First-principles data

When a polar o-phase (Pca21) Hf0.5Zr0.5O2 (001) film with 6 layers of metal ions and vacuum on both sides (slab with 2 H2O taken up per side in a 26 Å² cell, c as the polar axis, Hf planes alternating with Zr planes, positive/negative faces defined as cut) is calculated with HSE06 on r2SCAN+rVV10 geometries (remark: not checked against measurements), the ΔE_bulk of the parent phase relative to the m-phase (P21/c) is 67.1 meV per cation.

We ran LDA on r2SCAN+rVV10 geometries on a polar o-phase (Pca21) HfO2 (011) film with 6 layers of metal ions and vacuum on both sides (polar axis [001], no adsorbates) (remark: not checked against measurements) and found that its ΔE_bulk of the parent phase relative to the m-phase (P21/c) is 48.6 meV per cation.